Calculated properties

Calculations on edgarbaileyite (Hg<sub>6</sub>Si<sub>2</sub>O<sub>7</sub>) (T = 300 K) with r2SCAN yield a median group velocity v<sub>g</sub> of the heat carriers in the direction of maximum thermal conductivity of 1.5 km s⁻¹ and a median lifetime of the phonons responsible for heat conduction along the easiest heat-flow direction of 8.4 ps.
Calculations on MgTiN<sub>2</sub> in Pnma (T = 300 K) with r2SCAN yield a κ-weighted median phonon group velocity for transport along the least conductive direction of 3.6 km s⁻¹ and a median lifetime of the phonons responsible for heat conduction along the hardest heat-flow direction of 21 ps.
With r2SCAN, we obtain for ZnGeAsP in R3m (T = 300 K) a median group velocity v<sub>g</sub> of the heat carriers in the direction of maximum thermal conductivity of 2.1 km s⁻¹ and a median lifetime of the phonons responsible for heat conduction along the easiest heat-flow direction of 60 ps.
Calculations on SrPtTeO<sub>6</sub> in P312 (T = 300 K) with r2SCAN yield a κ-weighted median phonon group velocity for transport along the least conductive direction of 1.4 km s⁻¹ and a median lifetime of the phonons responsible for heat conduction along the hardest heat-flow direction of 18 ps.
With r2SCAN+rVV10, we obtain for Ba<sub>2</sub>LaAlS<sub>5</sub> in Cmc2<sub>1</sub> (T = 300 K) a κ-weighted median phonon group velocity for transport along the least conductive direction of 1.7 km s⁻¹ and a median lifetime of the phonons responsible for heat conduction along the hardest heat-flow direction of 22 ps.
With r2SCAN+rVV10, we obtain for MnSeS in R3m (T = 300 K) a median group velocity v<sub>g</sub> of the heat carriers in the direction of maximum thermal conductivity of 2.4 km s⁻¹ and a median lifetime of the phonons responsible for heat conduction along the easiest heat-flow direction of 21 ps.
With r2SCAN+rVV10, we obtain for AlSiTe in R-3m (T = 300 K) a κ-weighted median phonon group velocity for transport along the least conductive direction of 0.79 km s⁻¹ and a median lifetime of the phonons responsible for heat conduction along the hardest heat-flow direction of 86 ps.
Calculations on AgAsS in Pnma (at 300 K) with r2SCAN yield a κ-weighted median phonon group velocity for transport along the least conductive direction of 1.0 km s⁻¹ and a median lifetime of the phonons responsible for heat conduction along the hardest heat-flow direction of 10 ps.